formula & method & remark & result \\
\hline
cubic V$_3$Si (110) deposited on Cu3Au-type NbIr$_3$ (110) & r2SCAN+rVV10 & - & W$_{sep}$ 7.02 J/m2; shortest nearest-neighbor distance across the interface 2.38 Å; Φ(V$_3$Si) − Φ(NbIr$_3$) -0.773 eV \\
hexagonal BN (0001) deposited on orthorhombic CsO (010), fit 2 & r2SCAN+rVV10 & - & W$_{sep}$ 0.353 J/m2; shortest nearest-neighbor distance across the interface 2.89 Å; interfacial dipole 0.373 eV \\
tetragonal Fe$_2$B (101) deposited on hexagonal NiSb (10-10) & r2SCAN+rVV10 & - & W$_{sep}$ 2.25 J/m2; shortest nearest-neighbor distance across the interface 1.97 Å; Φ(Fe$_2$B) − Φ(NiSb) -0.537 eV \\
B1 MgO (100) deposited on orthorhombic Cs$_2$Se$_3$ (010) & r2SCAN+rVV10 & - & W$_{sep}$ 0.335 J/m2; shortest nearest-neighbor distance across the interface 3.05 Å; interfacial dipole 1.19 eV \\
orthorhombic Sc$_2$Te$_3$ (001) deposited on orthorhombic Sr$_2$SnS$_4$ (010) & r2SCAN+rVV10 & - & W$_{sep}$ 0.666 J/m2; shortest nearest-neighbor distance across the interface 2.51 Å; interfacial dipole 0.947 eV \\
tetragonal TiAl$_3$ (101) deposited on fcc Cu (110), fit 3 & r2SCAN+rVV10 & - & W$_{sep}$ 3.71 J/m2; shortest nearest-neighbor distance across the interface 2.29 Å; Φ(TiAl$_3$) − Φ(Cu) -0.0864 eV \\
cubic NaCl (100) deposited on tetragonal BaSrTi$_2$O$_6$ (110) [perovskite (100)] & r2SCAN+rVV10 & - & W$_{sep}$ 1.11 J/m2; shortest nearest-neighbor distance across the interface 2.51 Å; interfacial dipole 0.0572 eV \\
monoclinic CuAl (001) deposited on tetragonal Ba$_2$PbO$_4$ (001) & r2SCAN+rVV10 & this method failed a lab check: work of separation & W$_{sep}$ 1.85 J/m2 \\
cubic Ar (111) deposited on hexagonal WSe$_2$ (0001) & r2SCAN+rVV10 & - & W$_{sep}$ 0.135 J/m2; shortest nearest-neighbor distance across the interface 3.81 Å; interfacial dipole -0.0732 eV \\
orthorhombic SiS$_2$ (010) deposited on hexagonal InN (10-10) & r2SCAN+rVV10 & - & W$_{sep}$ 0.375 J/m2; shortest nearest-neighbor distance across the interface 2.94 Å; interfacial dipole -0.835 eV \\
I4/mcm Ta2Ni(110) on Fm-3m Ni(111) & r2SCAN+rVV10 & - & W$_{sep}$ 5.62 J/m2; shortest nearest-neighbor distance across the interface 2.48 Å; Φ(Ta$_2$Ni) − Φ(Ni) -0.980 eV \\
hexagonal Zr (10-11) deposited on cubic HoTe (100) & r2SCAN+rVV10 & - & W$_{sep}$ 2.01 J/m2; shortest nearest-neighbor distance across the interface 2.97 Å; Φ(Zr) − Φ(HoTe) 0.630 eV \\
rhombohedral La$_4$Ti$_3$O$_{12}$ (10-14) deposited on B2 TlCl (100) & r2SCAN+rVV10 & - & W$_{sep}$ 0.685 J/m2; shortest nearest-neighbor distance across the interface 2.55 Å; interfacial dipole 0.325 eV \\
trigonal Sm$_2$O$_2$S (01-11) deposited on TiO$_2$ (100) (P4$_2$/mnm) & r2SCAN+rVV10 & - & W$_{sep}$ 0.786 J/m2; shortest nearest-neighbor distance across the interface 1.80 Å; interfacial dipole -0.878 eV \\
CsCl-type PrMg (100) deposited on trigonal Mg$_3$Sb$_2$ (0001) & r2SCAN+rVV10 & this method failed a lab check: work of separation & W$_{sep}$ 1.53 J/m2 \\
cubic CdSe (100) deposited on cubic Ge (100) & r2SCAN+rVV10 & - & W$_{sep}$ 1.22 J/m2; shortest nearest-neighbor distance across the interface 2.39 Å; interfacial dipole 1.22 eV \\